DFT results

Task: estimate the DFT (PBE) result for ReWMo2P4As4 [P1] (remark: doubtful: it includes the strain energy of another functional's geometry).
Answer: ΔE_mix vs. Cm WMoP₂As₂ and Cm ReMoP₂As₂ -1.630 meV per atom